Relaxed structures from a DFT study of V on Si's site at the Si core of the 30° Shockley partial in SiC (F-43m)

They can include metastable forms and reference structures, such as a clean host or a free molecule. Learned potentials proposed many of the starting structures, and made any amorphous part.

The defect in the dipole's cell (C288Si287V, net moment 1 μB), relaxed in r2SCAN:
576
Lattice="16.4965 -15.1155 0.7512 15.6266 15.1155 -0.6638 0 0 12.3218" pbc="T T T"
C 9.607 7.228 -0.274
Si 20.34 5.347 -0.166
C 20.321 7.226 -0.172
Si 11.403 7.854 -0.19
Si 22.092 7.86 -0.227
C 11.42 9.751 -0.17
C 16.854 2.197 -0.054
Si 13.272 2.825 -0.092
Si 18.617 2.831 -0.079
C 13.223 4.71 -0.143
C 18.572 4.714 -0.124
Si 15.004 5.337 -0.122
C 14.986 7.224 -0.133
Si 16.766 7.851 -0.129
C 16.77 9.737 -0.105
Si 13.218 10.372 -0.111
Si 18.547 10.362 -0.124
C 18.568 12.247 -0.072
Si 11.667 0.3 0.041
Si 16.936 0.311 0.031
C 13.264 12.261 -0.044
Si 15.065 12.902 -0.023
C 9.975 -0.363 0.115
Si 9.988 -2.252 0.229
Si 20.634 -2.19 0.179
C 22.513 -5.341 0.316
C 24.302 -2.785 0.325
Si 8.252 -4.815 0.367
Si 24.305 -4.695 0.383
C 8.273 -2.995 0.36
C 6.462 -5.392 0.453
Si 4.705 -2.234 0.547
Si 26.121 -2.2 0.604
C 4.735 -0.337 0.658
Si 3.048 0.319 0.743
C 26.239 -0.344 0.804
C 31.69 -0.318 0.833
Si 29.931 0.323 0.888
C 3.237 2.21 0.913
Si 5.058 2.82 0.974
C 5.098 4.713 1.058
Si 26.528 2.886 1.153
C 26.546 4.765 1.171
Si 6.904 5.318 1.189
Si 8.707 7.871 1.24
C 7.369 -0.502 1.259
C 8.785 2.145 1.317
C 24.753 2.345 1.26
C 10.525 4.701 1.328
Si 22.995 5.388 1.289
C 22.983 7.255 1.297
Si 10.566 2.809 1.384
Si 21.271 2.848 1.402
C 15.903 4.711 1.426
C 21.236 4.729 1.366
Si 12.314 5.334 1.38
Si 17.677 5.34 1.416
C 12.304 7.225 1.363
C 17.657 7.223 1.407
Si 14.092 7.852 1.403
Si 19.432 7.851 1.379
C 14.104 9.743 1.429
C 19.43 9.731 1.398
Si 15.89 10.371 1.445
C 23.114 -0.303 1.519
C 14.181 2.195 1.472
C 19.516 2.205 1.466
Si 15.951 2.825 1.473
C 15.93 12.262 1.505
Si 17.718 12.896 1.495
C 12.525 -0.325 1.619
C 17.845 -0.318 1.583
Si 9.001 0.269 1.571
Si 14.28 0.31 1.583
Si 19.6 0.32 1.552
Si 24.772 0.524 1.554
C 14.402 -12.897 1.697
Si 16.184 -12.27 1.672
C 16.232 -10.38 1.732
Si 18.018 -9.754 1.743
Si 16.22 -4.719 1.739
C 16.173 -2.833 1.688
Si 12.609 -2.21 1.706
Si 17.942 -2.203 1.684
Si 12.692 -9.738 1.783
C 12.691 -7.856 1.799
C 18.032 -7.863 1.765
Si 14.465 -7.231 1.766
Si 19.819 -7.239 1.8
C 14.446 -5.346 1.753
C 19.81 -5.346 1.781
Si 10.887 -4.734 1.817
Si 21.597 -4.714 1.828
C 10.855 -2.852 1.781
C 21.559 -2.822 1.764
Si 7.358 -2.303 1.841
Si 23.339 -2.165 1.786
C 23.414 -7.887 1.918
Si 9.136 -7.247 1.898
C 9.124 -5.379 1.91
C 25.216 -5.332 1.962
Si 5.575 -4.763 2.008
C 5.589 -2.892 2.036
Si 27.019 -4.721 2.109
Si 5.797 0.274 2.114
C 27.049 -2.811 2.179
Si 28.88 -2.206 2.253
C 2.188 -0.325 2.276
Si 0.439 0.316 2.322
C 29.053 -0.33 2.387
V 27.157 0.251 2.525
C 5.989 2.154 2.504
C 27.377 2.262 2.68
Si 25.664 5.385 2.736
Si 7.816 2.744 2.78
Si 23.888 2.948 2.827
C 7.813 4.663 2.766
C 23.878 4.798 2.817
Si 9.606 5.319 2.84
C 9.608 7.228 2.807
C 22.16 2.227 2.943
C 13.22 4.707 2.938
Si 20.342 5.35 2.914
C 14.987 7.224 2.946
C 20.323 7.23 2.908
Si 11.402 7.855 2.888
Si 22.094 7.868 2.853
C 11.418 9.754 2.908
Si 22.214 0.338 3.045
C 11.483 2.183 2.966
C 16.856 2.198 3.025
Si 13.266 2.819 2.991
Si 18.619 2.832 3
C 18.574 4.716 2.956
Si 15.002 5.336 2.959
Si 16.768 7.852 2.951
C 16.776 9.741 2.974
Si 13.214 10.374 2.97
Si 18.558 10.367 2.956
C 13.254 12.266 3.04
C 18.599 12.259 3.005
C 15.192 -0.32 3.128
C 20.483 -0.31 3.118
Si 11.585 0.302 3.133
Si 16.945 0.312 3.11
Si 15.052 12.901 3.059
C 17.06 -12.903 3.201
Si 18.856 -12.275 3.212
C 13.511 -2.84 3.245
C 18.854 -2.832 3.249
Si 15.271 -2.206 3.216
C 9.791 -0.343 3.216
Si 13.527 -12.267 3.266
C 13.571 -10.372 3.307
C 18.905 -10.383 3.283
Si 20.701 -9.764 3.338
Si 15.348 -9.747 3.282
C 15.355 -7.858 3.303
Si 17.136 -7.233 3.302
C 11.786 -5.357 3.342
C 17.12 -5.346 3.288
Si 13.552 -4.723 3.294
Si 18.901 -4.719 3.304
Si 9.944 -2.219 3.314
Si 20.628 -2.194 3.264
C 10.032 -7.866 3.412
C 20.721 -7.866 3.355
Si 11.802 -7.235 3.351
Si 22.515 -7.241 3.43
C 22.519 -5.331 3.397
C 24.323 -2.756 3.411
C 6.455 -5.374 3.534
Si 8.217 -4.735 3.453
Si 24.315 -4.684 3.466
C 8.179 -2.817 3.452
Si 4.767 -2.243 3.622
Si 26.16 -2.199 3.747
C 4.947 -0.349 3.713
Si 3.146 0.304 3.804
C 31.646 -0.319 3.925
Si 29.888 0.325 3.978
Si 24.777 0.526 4.002
C 3.261 2.198 3.987
Si 5.073 2.809 4.047
C 5.104 4.708 4.13
C 26.35 -0.354 4.209
Si 26.536 2.908 4.237
C 24.774 2.34 4.348
C 26.547 4.777 4.262
Si 6.906 5.317 4.266
Si 8.708 7.871 4.32
C 8.751 2.126 4.416
C 10.518 4.692 4.41
C 21.234 4.73 4.447
Si 22.993 5.391 4.376
C 12.302 7.222 4.442
C 22.982 7.257 4.376
C 19.511 2.206 4.547
Si 10.552 2.795 4.471
Si 21.266 2.849 4.487
C 15.904 4.71 4.506
Si 12.31 5.329 4.461
Si 17.678 5.339 4.496
C 17.657 7.222 4.487
Si 19.431 7.849 4.46
Si 14.091 7.85 4.483
C 14.105 9.741 4.507
C 19.428 9.728 4.482
Si 15.892 10.37 4.523
C 23.183 -0.269 4.586
Si 14.284 0.309 4.644
Si 19.588 0.321 4.642
C 14.183 2.195 4.55
Si 15.953 2.825 4.552
C 15.933 12.261 4.578
Si 17.721 12.896 4.565
C 12.533 -0.328 4.667
C 17.837 -0.318 4.668
C 14.398 -12.899 4.781
Si 16.181 -12.269 4.754
C 16.23 -10.379 4.813
Si 18.016 -9.751 4.823
C 18.032 -7.86 4.846
Si 14.465 -7.23 4.848
C 14.446 -5.346 4.836
Si 16.219 -4.719 4.821
C 10.856 -2.858 4.836
C 16.171 -2.834 4.771
C 21.572 -2.808 4.844
Si 12.609 -2.213 4.773
Si 17.939 -2.203 4.767
Si 8.929 0.261 4.823
Si 12.694 -9.733 4.864
C 12.692 -7.853 4.882
Si 19.82 -7.235 4.881
C 19.814 -5.341 4.861
Si 10.888 -4.737 4.883
Si 21.603 -4.705 4.91
Si 23.36 -2.14 4.873
C 23.416 -7.887 4.997
Si 9.136 -7.249 4.959
C 9.125 -5.382 4.955
C 25.218 -5.332 5.044
Si 5.572 -4.769 5.1
C 5.576 -2.901 5.149
Si 7.336 -2.297 5.102
Si 27.025 -4.732 5.196
C 27.065 -2.84 5.283
Si 28.878 -2.209 5.348
C 2.201 -0.323 5.318
Si 0.448 0.317 5.378
Si 5.721 0.291 5.366
C 29.008 -0.313 5.521
C 5.956 2.178 5.603
C 7.34 -0.49 5.681
Si 27.261 0.344 5.656
C 27.377 2.236 5.75
C 7.808 4.672 5.848
Si 25.655 5.393 5.819
Si 7.797 2.759 5.871
Si 23.891 2.91 5.901
C 23.879 4.78 5.895
Si 9.605 5.321 5.921
C 9.608 7.228 5.887
Si 22.092 7.86 5.934
C 11.5 2.185 6.045
C 22.158 2.228 6.02
C 13.223 4.71 6.017
C 18.572 4.714 6.038
Si 15.004 5.337 6.038
Si 20.34 5.347 5.996
C 14.987 7.223 6.027
C 20.321 7.226 5.989
Si 11.405 7.851 5.97
Si 16.767 7.851 6.031
C 11.425 9.744 5.99
Si 18.548 10.362 6.036
Si 22.256 0.347 6.106
C 16.854 2.197 6.107
Si 13.273 2.825 6.069
Si 18.617 2.831 6.083
C 16.771 9.737 6.055
Si 13.22 10.37 6.05
C 18.568 12.247 6.087
C 13.27 12.261 6.119
Si 15.069 12.898 6.139
C 15.175 -0.319 6.211
C 20.503 -0.303 6.184
Si 11.668 0.3 6.202
Si 16.936 0.311 6.193
C 17.065 -12.903 6.275
Si 13.529 -12.263 6.342
Si 18.861 -12.276 6.287
C 13.5 -2.835 6.327
C 18.857 -2.83 6.328
Si 15.265 -2.204 6.297
Si 20.631 -2.188 6.34
C 9.975 -0.363 6.276
C 13.568 -10.374 6.389
C 18.908 -10.384 6.358
Si 20.704 -9.767 6.415
Si 15.347 -9.748 6.363
C 15.356 -7.86 6.383
C 20.722 -7.868 6.434
Si 11.797 -7.23 6.432
Si 17.136 -7.234 6.383
C 11.776 -5.349 6.423
C 17.122 -5.346 6.368
Si 13.547 -4.72 6.375
Si 18.902 -4.718 6.384
Si 9.988 -2.252 6.39
C 10.022 -7.849 6.495
Si 22.516 -7.242 6.51
C 22.52 -5.332 6.478
Si 8.252 -4.815 6.528
Si 24.316 -4.681 6.546
C 8.273 -2.995 6.521
C 24.323 -2.756 6.491
C 6.463 -5.392 6.614
Si 4.705 -2.234 6.707
Si 26.153 -2.169 6.813
C 4.735 -0.338 6.817
Si 3.048 0.319 6.902
C 31.688 -0.321 7.002
C 26.311 -0.284 7.149
Si 29.937 0.319 7.056
C 3.238 2.211 7.074
Si 5.059 2.82 7.134
C 5.098 4.714 7.218
Si 26.524 2.901 7.309
C 26.544 4.771 7.337
Si 6.904 5.318 7.35
C 7.369 -0.502 7.419
C 24.753 2.35 7.422
Si 8.708 7.871 7.4
C 8.785 2.145 7.478
Si 10.566 2.809 7.545
C 10.525 4.7 7.488
C 21.235 4.729 7.528
Si 12.314 5.332 7.541
Si 22.994 5.389 7.452
C 12.305 7.222 7.523
C 22.983 7.256 7.458
Si 19.432 7.85 7.54
C 14.181 2.195 7.634
C 19.516 2.205 7.628
Si 15.952 2.825 7.635
Si 21.271 2.846 7.567
C 15.903 4.71 7.587
Si 17.677 5.34 7.578
C 17.657 7.223 7.567
Si 14.093 7.85 7.564
C 14.106 9.74 7.59
C 19.43 9.731 7.559
Si 15.892 10.369 7.606
C 17.846 -0.318 7.745
C 23.091 -0.309 7.651
Si 9.001 0.269 7.731
Si 14.28 0.31 7.744
Si 19.601 0.32 7.714
C 15.934 12.259 7.667
Si 17.721 12.894 7.655
Si 16.188 -12.271 7.833
C 16.173 -2.833 7.849
Si 17.942 -2.203 7.845
C 12.525 -0.325 7.78
Si 24.731 0.531 7.763
C 14.405 -12.901 7.856
C 16.232 -10.38 7.893
Si 18.018 -9.754 7.903
Si 12.691 -9.734 7.943
C 18.032 -7.863 7.926
Si 14.465 -7.23 7.927
C 14.446 -5.346 7.914
C 19.811 -5.346 7.941
Si 16.219 -4.719 7.899
C 10.855 -2.852 7.942
C 21.557 -2.822 7.923
Si 12.609 -2.209 7.867
Si 23.335 -2.159 7.944
C 12.69 -7.854 7.96
Si 19.819 -7.238 7.961
Si 10.887 -4.734 7.978
Si 21.597 -4.712 7.989
Si 7.358 -2.303 8.001
C 23.415 -7.886 8.079
Si 9.135 -7.245 8.061
C 9.124 -5.377 8.071
C 25.22 -5.331 8.122
Si 5.575 -4.763 8.169
C 5.589 -2.892 8.197
Si 27.027 -4.729 8.269
C 27.069 -2.838 8.341
Si 5.798 0.274 8.274
Si 28.887 -2.216 8.419
C 2.193 -0.326 8.436
Si 0.447 0.316 8.485
C 29.039 -0.322 8.571
Si 27.309 0.326 8.667
C 5.989 2.153 8.665
C 27.383 2.228 8.814
Si 7.816 2.744 8.941
C 7.813 4.663 8.927
Si 25.661 5.388 8.898
Si 23.893 2.948 8.992
C 23.877 4.8 8.98
Si 9.606 5.319 9.001
C 9.608 7.226 8.967
Si 11.404 7.851 9.049
Si 22.094 7.868 9.014
C 11.483 2.183 9.128
C 22.166 2.224 9.106
C 13.219 4.706 9.099
C 18.574 4.715 9.118
Si 15.002 5.336 9.12
Si 20.343 5.35 9.076
C 14.987 7.223 9.108
C 20.323 7.23 9.069
Si 16.768 7.852 9.112
C 11.421 9.744 9.068
C 16.777 9.74 9.136
Si 13.216 10.37 9.132
Si 18.558 10.367 9.117
Si 22.229 0.331 9.206
C 16.857 2.198 9.187
Si 13.266 2.819 9.152
Si 18.62 2.832 9.163
C 13.261 12.261 9.202
C 18.6 12.258 9.167
Si 15.059 12.897 9.221
C 15.193 -0.32 9.29
C 20.49 -0.31 9.282
Si 11.585 0.302 9.294
Si 16.947 0.312 9.272
C 17.062 -12.903 9.362
Si 13.532 -12.263 9.417
Si 18.857 -12.275 9.373
C 18.906 -10.383 9.444
Si 15.347 -9.748 9.443
C 17.12 -5.346 9.448
C 13.511 -2.839 9.406
C 18.854 -2.832 9.409
Si 15.272 -2.205 9.377
Si 20.628 -2.195 9.424
C 9.79 -0.343 9.377
C 13.568 -10.374 9.467
Si 20.702 -9.763 9.499
C 15.355 -7.859 9.463
C 20.721 -7.866 9.515
Si 11.802 -7.234 9.512
Si 17.135 -7.234 9.463
C 11.786 -5.356 9.503
Si 13.552 -4.722 9.455
Si 18.901 -4.719 9.464
Si 9.943 -2.219 9.475
C 10.031 -7.864 9.574
Si 22.516 -7.24 9.591
C 22.521 -5.331 9.557
Si 8.217 -4.734 9.615
Si 24.318 -4.68 9.624
C 8.179 -2.817 9.613
C 24.331 -2.751 9.566
C 6.455 -5.373 9.695
Si 4.768 -2.243 9.783
Si 26.183 -2.187 9.878
C 4.95 -0.349 9.874
Si 3.15 0.303 9.965
C 31.662 -0.323 10.086
Si 29.916 0.318 10.142
Si 24.781 0.524 10.126
C 3.262 2.198 10.148
C 26.43 -0.32 10.183
Si 5.073 2.809 10.208
C 5.104 4.708 10.291
Si 26.541 2.903 10.391
C 26.552 4.772 10.416
Si 6.905 5.316 10.426
C 24.785 2.341 10.509
Si 22.993 5.392 10.537
C 22.982 7.258 10.538
Si 8.707 7.869 10.479
C 8.751 2.126 10.577
Si 10.552 2.795 10.632
Si 21.27 2.847 10.648
C 10.517 4.692 10.571
C 21.234 4.729 10.608
Si 12.31 5.329 10.623
C 12.301 7.222 10.605
C 17.657 7.222 10.648
Si 14.091 7.85 10.645
Si 19.431 7.849 10.621
C 19.427 9.728 10.644
C 14.183 2.195 10.711
C 19.514 2.205 10.709
Si 15.953 2.825 10.714
C 15.904 4.71 10.667
Si 17.678 5.339 10.658
C 14.105 9.74 10.669
Si 15.892 10.369 10.685
C 15.935 12.259 10.741
Si 17.722 12.896 10.727
C 12.533 -0.328 10.828
C 17.842 -0.318 10.832
C 23.202 -0.277 10.764
Si 14.284 0.309 10.806
Si 19.596 0.32 10.805
C 14.398 -12.901 10.937
Si 16.182 -12.269 10.914
C 16.172 -2.833 10.932
Si 12.609 -2.212 10.934
Si 17.941 -2.203 10.928
C 16.23 -10.379 10.973
Si 18.016 -9.751 10.984
Si 12.695 -9.733 11.025
C 12.692 -7.853 11.042
C 18.031 -7.861 11.006
Si 14.466 -7.23 11.009
Si 19.82 -7.236 11.042
C 14.446 -5.346 10.997
C 19.813 -5.343 11.022
Si 10.888 -4.737 11.045
Si 16.219 -4.719 10.981
C 10.856 -2.857 10.997
C 21.571 -2.812 11.002
Si 23.36 -2.148 11.03
Si 8.928 0.261 10.984
Si 9.135 -7.248 11.121
C 9.125 -5.382 11.117
Si 21.602 -4.708 11.069
C 23.415 -7.889 11.157
C 25.216 -5.336 11.202
Si 5.572 -4.768 11.262
Si 27.023 -4.736 11.349
C 5.576 -2.901 11.31
Si 7.336 -2.296 11.263
C 27.06 -2.851 11.423
Si 28.876 -2.212 11.504
C 2.207 -0.323 11.479
Si 0.455 0.317 11.539
Si 5.721 0.29 11.528
C 29.015 -0.318 11.666
Si 27.261 0.33 11.736
C 7.34 -0.49 11.843
C 5.956 2.178 11.764
C 27.381 2.225 11.899
Si 7.797 2.759 12.032
C 7.807 4.672 12.009
Si 25.658 5.388 11.976
Si 23.899 2.908 12.058
C 23.882 4.779 12.054
Si 9.604 5.321 12.082
C 11.5 2.185 12.206
C 22.164 2.226 12.182
Si 22.272 0.346 12.275
C 17.065 -12.903 12.436
Si 18.86 -12.276 12.448
C 15.175 -0.319 12.372
C 20.515 -0.305 12.351
Si 13.529 -12.266 12.501
C 13.568 -10.375 12.548
C 18.907 -10.385 12.519
Si 15.347 -9.749 12.524
C 15.356 -7.86 12.544
Si 17.136 -7.234 12.544
C 17.122 -5.346 12.529
Si 13.547 -4.72 12.536
Si 18.903 -4.718 12.545
C 13.501 -2.835 12.488
C 18.859 -2.83 12.489
Si 15.265 -2.204 12.458
Si 20.703 -9.769 12.576
C 20.72 -7.871 12.594
Si 11.798 -7.231 12.593
C 11.776 -5.35 12.584
C 10.023 -7.852 12.653
Si 22.513 -7.247 12.67
